[HSE] rhombohedral TiWNb2C4 [R3m, rhombohedral]: density of states within about 0.4 eV of the Fermi level = 0.288 states/eV per atom
[HSE] rhombohedral RuLi4H6 [R-3c, rhombohedral], neutral ruthenium on the lithium site (Ru_Li) (8-fold site), periodic cell with 44 atoms: computed gap between filled and empty levels = 1.276 eV, net spin moment of the cell = 1 μB, largest spin moment on one atom = 0.520 μB